Simulation summary

crystal	space group	case	method	result
Ca3Au3Al8	C2/m	-	DFT-r2SCAN	absorption cross section per unit volume of a small sphere in water from 400 to 700 nm 13 μm²/μm³; absorption cross section per unit volume of a small sphere in water from 700 to 1350 nm 4.5 μm²/μm³
monoclinic Ir$_{2}$PtNa$_{2}$Se$_{6}$	C2/m, No. 12	-	DFT-r2SCAN	average atomic basin volume of sodium from Bader analysis 10.1 Å³; average atomic basin volume of platinum from Bader analysis 18.1 Å³; average atomic basin volume of iridium from Bader analysis 17.9 Å³; average atomic basin volume of selenium from Bader analysis 28.6 Å³
LaNbRu2	P4/mmm	99Ru Mössbauer spectrum	DFT-r2SCAN	isomeric shift of ruthenium referred to Ru metal 0.00 mm/s; quadrupole coupling eQV_zz at the Ru site 0.16 mm/s; ruthenium electric field gradient (V$_{zz}$) 2.11 ×10²¹ V/m²; electric field gradient asymmetry η at the ruthenium nucleus 0.00
La2Zn3Ge	Pmm2	-	DFT-r2SCAN	Ge 4s electron count per atom (filled states) 1.5; occupied Ge 4s band centre relative to E$_{F}$ -8.45 eV; Ge 4p electron count per atom (filled states) 3.4; occupied Ge 4p band centre relative to E$_{F}$ -2.18 eV
cubic MgLa$_{3}$C	Pm$\bar{3}$m, No. 221	-	DFT-r2SCAN	heat of formation -0.13 eV per atom
cubic Sn$_{2}$CuS$_{4}$	Fd$\bar{3}$m, No. 227	-	DFT-HSE06	calculated band gap with SOC 0.00 eV
monoclinic PbSrO$_{2}$	P2$_{1}$/m, No. 11	-	r2SCAN + spin-orbit coupling	valence-band spin splitting 0.00 meV; linear-in-k valence-band spin-splitting parameter 0.00 eV Å; spin splitting Δ$_{CB}$ 0.00 meV; k-linear conduction-band spin-splitting coefficient 0.00 eV Å
tetragonal MnLiKI$_{4}$	I$\bar{4}$, No. 82	-	r2SCAN+U+rVV10	heat of formation -1.18 eV per atom
orthorhombic Ga$_{5}$Pd$_{2}$Y	Immm, No. 71	-	DFT-r2SCAN	average atomic basin volume of yttrium from Bader analysis 16.9 Å³; average atomic basin volume of palladium from Bader analysis 20.9 Å³; average atomic basin volume of gallium from Bader analysis 16.5 Å³
monoclinic BiY$_{4}$Sb$_{2}$Se	P2/m, No. 10	-	r2SCAN+rVV10	calculated band gap with SOC 0.00 eV
orthorhombic RuPuAsH$_{2}$	Cmcm, No. 63	-	DFT-r2SCAN	ρλ product along the least favorable axis 55.2 ×10⁻¹⁶ Ω m²; transport spin polarization -45 %
tetragonal AgCoBaP	P4/nmm, No. 129	-	DFT-r2SCAN	volume dependence of the magnetic moment, ∂ln m/∂ln V 1.63; hydrostatic bulk modulus 56.3 GPa